When the boron impurity in the Σ = 5 (001) twist grain boundary of bcc tungsten (1.0 solute atoms per nm²) is calculated with GGA-PBEsol (remark: the same calculation in r2SCAN missed its lab check), the segregation energy from its most stable site in bulk W (negative if bound) (most stable site) is -4.32 eV.